Hg5Se4Te (R-3m) was studied in HSE06 hybrid DFT, where its formation energy equals -0.1 eV per atom.